{"compound": "alpha-PbO2-type tin dioxide", "space_group": "#60", "system": "non-spin-polarized", "method": "r2SCAN+rVV10", "density ρ [g cm⁻³]": 7.08, "cohesive energy [eV/atom]": 4.99, "measured": "SnO2 (P42/mnm): cohesive energy = 1381.1 kJ/mol (atomisation enthalpy at 298 K); SnO2 (tetragonal, P42/mnm): density = 7 g/cm³"}
{"compound": "monoclinic AuInHfO5", "space_group": "#14", "method": "r²SCAN", "density ρ [g cm⁻³]": 8.77, "decomposition energy (negative if stable) [meV atom⁻¹]": 45, "cohesive energy [eV/atom]": 5.32}
{"compound": "triclinic LaGeP2", "space_group": "#2", "method": "r2SCAN+rVV10", "density ρ [g cm⁻³]": 4.79, "decomposition energy (negative if stable) [meV atom⁻¹]": 116, "cohesive energy [eV/atom]": 4.69, "electronic DOS g(E_F) [per eV per atom]": 0.08}
{"compound": "hexagonal Cu5FeSc2Ga4O13", "space_group": "#187", "method": "r2SCAN+U", "density ρ [g cm⁻³]": 5.48, "decomposition energy (negative if stable) [meV atom⁻¹]": 62}
{"compound": "rhombohedral LiBa4YIr2O12", "space_group": "#166", "method": "r²SCAN", "density ρ [g cm⁻³]": 7.19, "decomposition energy (negative if stable) [meV atom⁻¹]": -37, "cohesive energy [eV/atom]": 5.46}
{"compound": "tetragonal Mg4Co2Pd5Sb4", "space_group": "#111", "method": "r²SCAN", "density ρ [g cm⁻³]": 7.83, "decomposition energy (negative if stable) [meV atom⁻¹]": 140, "cohesive energy [eV/atom]": 3.56, "electronic DOS g(E_F) [per eV per atom]": 0.26}
{"compound": "trigonal ZnTaN2", "space_group": "#156", "method": "r²SCAN", "density ρ [g cm⁻³]": 9.17, "decomposition energy (negative if stable) [meV atom⁻¹]": 65, "cohesive energy [eV/atom]": 5.58, "electronic DOS g(E_F) [per eV per atom]": 0.06}
{"compound": "PdInF5", "space_group": "P21", "method": "r²SCAN", "density ρ [g cm⁻³]": 5.62, "decomposition energy (negative if stable) [meV atom⁻¹]": 44, "cohesive energy [eV/atom]": 3.72}
{"compound": "SrCdI4", "space_group": "Cmcm", "method": "r2SCAN+rVV10", "density ρ [g cm⁻³]": 4.50, "decomposition energy (negative if stable) [meV atom⁻¹]": 58, "cohesive energy [eV/atom]": 2.78}
{"compound": "monoclinic CuIrO4", "space_group": "#14", "method": "r²SCAN", "density ρ [g cm⁻³]": 8.69, "cohesive energy [eV/atom]": 4.45, "electronic DOS g(E_F) [per eV per atom]": 0.321}
{"compound": "monoclinic Ni3Ti5Cl24", "space_group": "#12", "method": "r2SCAN+U+rVV10", "density ρ [g cm⁻³]": 2.76, "decomposition energy (negative if stable) [meV atom⁻¹]": 49}
{"compound": "NiGaF5", "space_group": "P21/c", "method": "r2SCAN+U", "density ρ [g cm⁻³]": 4.78, "decomposition energy (negative if stable) [meV atom⁻¹]": 46}
{"compound": "Ga5Ge2Bi", "space_group": "P21/c", "method": "r²SCAN", "density ρ [g cm⁻³]": 6.16, "decomposition energy (negative if stable) [meV atom⁻¹]": 53, "cohesive energy [eV/atom]": 2.98, "electronic DOS g(E_F) [per eV per atom]": 0.15}
{"compound": "orthorhombic selenium tetrafluoride (SeF4)", "space_group": "#19", "system": "non-spin-polarized", "method": "r2SCAN+U+rVV10", "density ρ [g cm⁻³]": 3.54}
{"compound": "tetragonal Mn2FeCo", "space_group": "#99", "method": "r²SCAN", "density ρ [g cm⁻³]": 7.57, "decomposition energy (negative if stable) [meV atom⁻¹]": 39, "cohesive energy [eV/atom]": 4.09, "electronic DOS g(E_F) [per eV per atom]": 0.37}
{"compound": "orthorhombic CaBi2SiO6", "space_group": "#33", "method": "r²SCAN", "density ρ [g cm⁻³]": 6.69, "decomposition energy (negative if stable) [meV atom⁻¹]": 18, "cohesive energy [eV/atom]": 5.11}
{"compound": "orthorhombic MnFeB2", "space_group": "#31", "method": "GGA-PBEsol", "density ρ [g cm⁻³]": 6.96, "decomposition energy (negative if stable) [meV atom⁻¹]": -4, "electronic DOS g(E_F) [per eV per atom]": 0.54}
{"compound": "rhombohedral TlInO4H2", "space_group": "#166", "method": "r2SCAN+rVV10", "density ρ [g cm⁻³]": 7.10, "decomposition energy (negative if stable) [meV atom⁻¹]": 72, "cohesive energy [eV/atom]": 3.85}
{"compound": "rhombohedral Sc7Si3", "space_group": "#148", "method": "r²SCAN", "density ρ [g cm⁻³]": 3.18, "decomposition energy (negative if stable) [meV atom⁻¹]": 34, "cohesive energy [eV/atom]": 4.83, "electronic DOS g(E_F) [per eV per atom]": 0.65}
{"compound": "orthorhombic Co2Rh", "space_group": "#62", "method": "r²SCAN", "density ρ [g cm⁻³]": 10.22, "decomposition energy (negative if stable) [meV atom⁻¹]": 30, "cohesive energy [eV/atom]": 4.96, "electronic DOS g(E_F) [per eV per atom]": 0.74}
{"compound": "rhombohedral Ba5Mn3Os2O15", "space_group": "#166", "method": "r2SCAN+U", "density ρ [g cm⁻³]": 7.12, "decomposition energy (negative if stable) [meV atom⁻¹]": 14, "electronic DOS g(E_F) [per eV per atom]": 0.20}
{"compound": "CoFe3In4O12", "space_group": "P63/mmc", "method": "r2SCAN+U", "density ρ [g cm⁻³]": 6.25, "decomposition energy (negative if stable) [meV atom⁻¹]": 41}
{"compound": "Y6Rh5Cu", "space_group": "Cmmm", "method": "r²SCAN", "density ρ [g cm⁻³]": 7.66, "decomposition energy (negative if stable) [meV atom⁻¹]": 13, "cohesive energy [eV/atom]": 5.41, "electronic DOS g(E_F) [per eV per atom]": 0.59}
{"compound": "tetragonal HfNbNi2", "space_group": "#123", "method": "r²SCAN", "density ρ [g cm⁻³]": 10.68, "decomposition energy (negative if stable) [meV atom⁻¹]": 198, "cohesive energy [eV/atom]": 5.70, "electronic DOS g(E_F) [per eV per atom]": 0.85}
{"compound": "orthorhombic Cu3Sn", "space_group": "#51", "method": "GGA-PBEsol", "density ρ [g cm⁻³]": 9.02, "decomposition energy (negative if stable) [meV atom⁻¹]": 93, "electronic DOS g(E_F) [per eV per atom]": 0.26, "measured": "Cu3Sn (orthorhombic Cu3Ti type, Pmmn): density = 8.9 g/cm³"}
{"compound": "Nb2MoO6", "space_group": "P21/c", "method": "r²SCAN", "density ρ [g cm⁻³]": 6.14, "decomposition energy (negative if stable) [meV atom⁻¹]": 21, "cohesive energy [eV/atom]": 6.53}
{"compound": "tetragonal Mn4Pd", "space_group": "#87", "method": "r²SCAN", "density ρ [g cm⁻³]": 7.38, "decomposition energy (negative if stable) [meV atom⁻¹]": 5, "cohesive energy [eV/atom]": 3.62, "electronic DOS g(E_F) [per eV per atom]": 0.45}
{"compound": "trigonal ScRu3Au", "space_group": "#164", "method": "r²SCAN", "density ρ [g cm⁻³]": 11.31, "decomposition energy (negative if stable) [meV atom⁻¹]": 270, "cohesive energy [eV/atom]": 5.39, "electronic DOS g(E_F) [per eV per atom]": 0.55}
{"compound": "monoclinic AlSiNSeF2", "space_group": "#9", "method": "r2SCAN+rVV10", "density ρ [g cm⁻³]": 3.45, "decomposition energy (negative if stable) [meV atom⁻¹]": 101, "cohesive energy [eV/atom]": 5.20}
{"compound": "orthorhombic TlInSiF6", "space_group": "#42", "method": "r2SCAN+rVV10", "density ρ [g cm⁻³]": 5.37, "decomposition energy (negative if stable) [meV atom⁻¹]": 18, "cohesive energy [eV/atom]": 4.47}
{"compound": "monoclinic Ti4Te5", "space_group": "#15", "method": "r2SCAN+rVV10", "density ρ [g cm⁻³]": 6.43, "decomposition energy (negative if stable) [meV atom⁻¹]": 15, "cohesive energy [eV/atom]": 4.43, "electronic DOS g(E_F) [per eV per atom]": 0.25}
{"compound": "orthorhombic Mn2IrAl", "space_group": "#63", "method": "r²SCAN", "density ρ [g cm⁻³]": 9.81, "decomposition energy (negative if stable) [meV atom⁻¹]": -12, "cohesive energy [eV/atom]": 4.86, "electronic DOS g(E_F) [per eV per atom]": 0.42}